* Rh3Mn2Si (010) (space group Cmmm), 6.3 Å film: r²SCAN density of states within about 0.2 eV of the Fermi level 0.551 states/eV per atom, spin polarisation near the Fermi level 18.39 %, largest spin moment on one atom 4.151 μB